When the ML PtS<sub>2</sub>/ML Ga<sub>2</sub>Te<sub>3</sub> vdW heterostructure (Ga<sub>2</sub>Te<sub>3</sub> in the polar α-In<sub>2</sub>Se<sub>3</sub> phase) (2×2 on √3×√3 cells at 30° twist, polar layer strained to fit, change on reversing P from away from PtS<sub>2</sub> to toward it) is calculated with HSE06 on r2SCAN+rVV10 geometries (remark: not checked against measurements), the Δ[E<sub>CBM</sub>(PtS<sub>2</sub>) − E<sub>CBM</sub>(polar layer)] is -0.950 eV and the change in the site-averaged electrostatic potential difference (PtS<sub>2</sub> minus polar layer) is 0.883 V.